First-principles data

At the DFT-PBEsol level, CuPbAsO4 (space group P-1) (-0.75% biaxial strain in the (001) plane) shows a softest optical mode frequency at q = 0 (negative if unstable) of 51.24 1/cm, an average high-frequency dielectric constant of 4.852 and an isotropically averaged refractive index n(λ → ∞) of 2.203.

According to hybrid DFT (HSE06), PbInN (space group P4/nmm) has a softest optical mode frequency at q = 0 (negative if unstable) of -212.7 1/cm.

According to DFT (r2SCAN), InGa$_3$P$_3$As (space group R3m, rhombohedral) has a softest optical mode frequency at q = 0 (negative if unstable) of 46.31 1/cm.

According to PET-OMat-S (machine-learned potential), HgZnSeTe (space group R3m) has a softest optical mode frequency at q = 0 (negative if unstable) of 30.37 1/cm, an isotropic average of the lattice thermal conductivity tensor at 300 K of 0.661 W/(m·K), a 300 K lattice thermal conductivity (LTC) transverse to the c axis of 0.703 W/(m·K), a c-axis lattice thermal conductivity at 300 K of 0.579 W/(m·K) and a mean κ$_{lat}$ of the monoisotopic crystal at T = 300 K of 0.664 W/(m·K).